First-principles data

Q: What does r²SCAN give for La2TeO6 [P21/c]?
A: The nearest neighbours (Te–O) is 1.91 Å and the nearest neighbours (La–O) is 2.42 Å.

Q: What does r²SCAN give for Ca5La [#187]?
A: The nearest neighbours (Ca–La) is 3.88 Å and the nearest neighbours (Ca–Ca) is 3.92 Å.

Task: estimate the r²SCAN result for AgAuC2Zr4 [#38].
Answer: nearest neighbours (Zr–C) 2.28 Å and nearest neighbours (Ag–Au) 2.79 Å

Q: What does r²SCAN give for C2PSV4 [#187]?
A: The nearest neighbours (V–C) is 2.05 Å, the nearest neighbours (V–P) is 2.42 Å and the nearest neighbours (V–S) is 2.44 Å.

Task: estimate the r²SCAN result for HfRhAuZn [I-4m2].
Answer: nearest neighbours (Hf–Au) 2.81 Å, nearest neighbours (Hf–Rh) 2.81 Å and nearest neighbours (Rh–Zn) 2.81 Å

Q: What does r2SCAN+U give for Ce2EuK3O6 [#12]?
A: The nearest neighbours (Ce–O) is 2.38 Å, the nearest neighbours (Eu–O) is 2.44 Å and the nearest neighbours (K–O) is 2.80 Å.

Q: What does r²SCAN give for HfTa3Mn4 [P4/mmm]?
A: The nearest neighbours (Ta–Mn) is 2.61 Å and the nearest neighbours (Hf–Mn) is 2.72 Å.

Task: estimate the r²SCAN result for garnet-type Ca3O12Te2Zn3.
Answer: nearest neighbours (Te–O) 1.93 Å, nearest neighbours (Zn–O) 1.93 Å and nearest neighbours (Ca–O) 2.42 Å

Q: What does r²SCAN give for Au3Pd4Sc [#139]?
A: The nearest neighbours (Pd–Au) is 2.79 Å and the nearest neighbours (Sc–Pd) is 2.79 Å.

Task: estimate the r²SCAN result for Ba4Cu3Ge20 [Pm-3n].
Answer: nearest neighbours (Cu–Ge) 2.41 Å, nearest neighbours (Ge–Ge) 2.47 Å and nearest neighbours (Ba–Ge) 3.39 Å

Q: What does r²SCAN give for B2Na2O5Zn [#15]?
A: The nearest neighbours (B–O) is 1.35 Å, the nearest neighbours (Zn–O) is 1.93 Å and the nearest neighbours (Na–O) is 2.26 Å.

Q: What does r²SCAN give for MgO6Ra2Ru [#225]?
A: The nearest neighbours (Ru–O) is 1.94 Å, the nearest neighbours (Mg–O) is 2.15 Å and the nearest neighbours (Ra–O) is 2.89 Å.

Task: estimate the r²SCAN result for La3Pt3Zn [#63].
Answer: nearest neighbours (Pt–Zn) 2.63 Å and nearest neighbours (La–Pt) 2.98 Å

Q: What does r²SCAN give for Ga2La6Pd [#189]?
A: The nearest neighbours (La–Pd) is 3.09 Å and the nearest neighbours (La–Ga) is 3.12 Å.

Task: estimate the r²SCAN result for AlSc2Y6 [#136].
Answer: nearest neighbours (Y–Al) 3.13 Å and nearest neighbours (Y–Sc) 3.26 Å

Task: estimate the r²SCAN result for Ba6In2Pt [#14].
Answer: nearest neighbours (Ba–Pt) 3.08 Å and nearest neighbours (Ba–In) 3.56 Å

Task: estimate the r²SCAN result for AuRh2Ta2 [#127].
Answer: nearest neighbours (Ta–Rh) 2.59 Å and nearest neighbours (Rh–Au) 2.93 Å

Task: estimate the r2SCAN+rVV10 result for BaTe2 [C2/m].
Answer: nearest neighbours (Te–Te) 2.83 Å and nearest neighbours (Ba–Te) 3.53 Å

Q: What does r2SCAN+U give for InCrO2 [R-3m]?
A: The nearest neighbours (Cr–O) is 2.00 Å and the nearest neighbours (In–O) is 2.25 Å.

Q: What does r2SCAN+U give for CuF7FeRa [#5]?
A: The nearest neighbours (Cu–F) is 1.84 Å, the nearest neighbours (Fe–F) is 1.88 Å and the nearest neighbours (Ra–F) is 2.74 Å.

Q: What does r²SCAN give for Sc11Ge10 [I4/mmm]?
A: The nearest neighbours (Ge–Ge) is 2.52 Å and the nearest neighbours (Sc–Ge) is 2.59 Å.

Q: What does r2SCAN+rVV10 give for frolovite (calcium tetrahydroxyborate)?
A: The nearest neighbours (H–O) is 0.97 Å, the nearest neighbours (B–O) is 1.46 Å and the nearest neighbours (Ca–O) is 2.39 Å.

Q: What does r2SCAN+rVV10 give for CaLaAuTe3 [Cmcm]?
A: The nearest neighbours (Au–Te) is 2.76 Å, the nearest neighbours (La–Te) is 3.21 Å and the nearest neighbours (Ca–Te) is 3.24 Å.

Task: estimate the r²SCAN result for IrRhScSn [#119].
Answer: nearest neighbours (Rh–Sn) 2.79 Å, nearest neighbours (Sc–Ir) 2.79 Å and nearest neighbours (Sc–Rh) 2.79 Å

Q: What does r²SCAN give for AgCuSi2Sr [#119]?
A: The nearest neighbours (Si–Si) is 2.38 Å, the nearest neighbours (Ag–Si) is 2.54 Å, the nearest neighbours (Cu–Si) is 2.54 Å and the nearest neighbours (Sr–Si) is 3.26 Å.

Task: estimate the r²SCAN result for Sr3Al2Sn4 [C2/m].
Answer: nearest neighbours (Al–Sn) 2.74 Å and nearest neighbours (Sr–Sn) 3.33 Å

Q: What does r2SCAN+rVV10 give for NiSe3SnTi [#11]?
A: The nearest neighbours (Ni–Se) is 2.35 Å, the nearest neighbours (Ti–Se) is 2.50 Å and the nearest neighbours (Ni–Sn) is 2.78 Å.

Task: estimate the r²SCAN result for FeHfRuSc [#216].
Answer: nearest neighbours (Hf–Fe) 2.75 Å, nearest neighbours (Sc–Fe) 2.75 Å and nearest neighbours (Sc–Ru) 2.75 Å

Task: estimate the r²SCAN result for ZrTi5Zn6 [Immm].
Answer: nearest neighbours (Ti–Zn) 2.66 Å and nearest neighbours (Zr–Zn) 2.82 Å

Task: estimate the r2SCAN+rVV10 result for RuTe3Y4 [#65].
Answer: nearest neighbours (Y–Ru) 2.61 Å and nearest neighbours (Y–Te) 3.06 Å

Task: estimate the r2SCAN+rVV10 result for Ca4CdTe5 [#166].
Answer: nearest neighbours (Cd–Te) 3.06 Å and nearest neighbours (Ca–Te) 3.16 Å

Q: What does r²SCAN give for Li2SrAg2Sb2 [R-3m]?
A: The nearest neighbours (Ag–Sb) is 2.77 Å, the nearest neighbours (Li–Sb) is 2.82 Å and the nearest neighbours (Sr–Sb) is 3.45 Å.